Simulation summary

* BiCuTe₂ (Pnma, no. 62): r²SCAN+D4 magnetic moment 0.0 μB per atom
* SrMg₉Pt₂ (I4₁/amd, no. 141): r2SCAN magnetic moment 0.0 μB per atom
* Li₃GdSb₂ (P3̄m1, no. 164): r2SCAN magnetic moment 0.0 μB per atom
* SrCaO2 (P4/mmm): r2SCAN magnetic moment 0.0 μB per atom
* melilite-type Tm₂Be₂GeO₇: r2SCAN (remark: 4f moments left out) magnetic moment 0.0 μB per atom
* GaAl16As15S48 (Cm): optB86b-vdW magnetic moment 0.0 μB per atom
* Ag₃MnF₇ (P4/mbm, no. 127): r²SCAN+rVV10 magnetic moment 0.0 μB per atom
* Sc₆Se₂S₃ (C2/m, no. 12): r²SCAN+rVV10 magnetic moment 0.0 μB per atom